Computed values

RuIrCo (I4mm, tetragonal), Ru-site Pd, 1 in 9
functional: HSE06 hybrid DFT
remark: doubtful: the cells may be in different spin or electronic states, so their differences needn't come from the stated change
density of states within about 0.4 eV of the Fermi level: 0.616 states/eV per atom
spin polarisation near the Fermi level: 0.36 %
net spin moment of the cell: 21.3 μB

Al4Nb3C6 (R-3m), Mn substituting for Nb (site 2 of 2), 1 in 12
functional: r2SCAN meta-GGA
remark: doubtful
substitution energy: 2.1 eV